Calculations on Ca6NiGe5 (P2_1/m) with DFT (PBEsol) yield a magnetization M of 0.00 μ_B/atom.
Calculations on Y7InN7 (P4/mmm) with DFT (PBEsol) yield a magnetization M of 0.00 μ_B/atom.
Calculations on La6Bi8O21 (C2/m) with HSE06 hybrid DFT yield a magnetization M of 0.00 μ_B/atom.
With r2SCAN+U, we obtain for Ba2NiPtO6 (R-3m) (remark: the magnetic order is undecided) a magnetization M of 0.00 μ_B/atom.
Calculations on HgCdSi2As4 (P2221) with r2SCAN meta-GGA yield a magnetization M of 0.00 μ_B/atom.
Calculations on germanium(IV) sulfide (P6_3mc) with vdW-DF-cx yield a magnetization M of 0.00 μ_B/atom.
With r2SCAN meta-GGA, we obtain for Sc6Al4N3 (Cmcm) a magnetization M of 0.00 μ_B/atom.
Calculations on ThPd2 (I4/mmm) with r2SCAN meta-GGA yield a magnetization M of 0.00 μ_B/atom.
Calculations on Li2RhBi (F-43m) with r2SCAN+rVV10 yield a magnetization M of 0.00 μ_B/atom.
Calculations on PmCo2Si2 (I4/mmm) with r2SCAN meta-GGA (remark: 4f moments left out) yield a magnetization M of 0.00 μ_B/atom.
With r2SCAN+rVV10, we obtain for As2O5 (P212121) a magnetization M of 0.00 μ_B/atom.
With r2SCAN meta-GGA, we obtain for AgZnF4 (P21/c) a magnetization M of 0.00 μ_B/atom.
Calculations on BiInTe2 (Fd-3m) with r2SCAN+rVV10 yield a magnetization M of 0.00 μ_B/atom.
With r2SCAN+rVV10, we obtain for Tl2YSb4O12Cl (P-31c) a magnetization M of 0.00 μ_B/atom.
With HSE06 hybrid DFT, we obtain for gallium antimonide a magnetization M of 0.00 μ_B/atom.
With r2SCAN meta-GGA, we obtain for TaCrMnSi6 (I4mm) a magnetization M of 0.00 μ_B/atom.